First-principles data

Formula & Space group & System & Functional & Result \\
\hline
rhombohedral NbSn2S3Se3 & R3 & P = 4 GPa & r²SCAN+rVV10 & R at 589 nm 32.11 %; n(589 nm) 3.092; optical constant k at λ = 589 nm 1.214; n(193 nm) 1.892; optical constant k at λ = 193 nm 2.367 \\
In3Al4P4As3 & R3m & at 3 GPa & DFT (r2SCAN) & directionally averaged hole effective mass (harmonic mean) 0.280 m₀ \\